First-principles data

formula	symmetry	system	method	result
RbDyO2	R-3m, #166	N dopant on an O site (N_O)	r2SCAN with HSE06 band edges	zero phonon line (electron capture at charge 0) 2.65 eV; relaxation energy (electron capture at charge 0) 0.94 eV; mean phonon energy (electron capture at charge 0) 41 meV; lower bound on the Huang Rhys factor (electron capture at charge 0) 22.8; classical barrier to nonradiative capture (electron capture at charge 0) 0.78 eV; emission peak if radiative (electron capture at charge 0) 1.71 eV
O1-NiO2	P-3m1	Gd on Ni's site	r2SCAN+rVV10 with HSE06 band edges	zero phonon line (hole capture at charge -1) 1.66 eV; relaxation energy (hole capture at charge -1) 0.14 eV; mean phonon energy (hole capture at charge -1) 25 meV; lower bound on the Huang Rhys factor (hole capture at charge -1) 5.6; classical barrier to nonradiative capture (hole capture at charge -1) 4.20 eV; emission peak if radiative (hole capture at charge -1) 1.52 eV